[optB88-vdW] Au5In (R32), Al_In defect, substituted fraction x = 1/4 (remark: doubtful): D(E) averaged from about 0.4 eV below to about 0.4 eV above EF = 0.329 states/eV per atom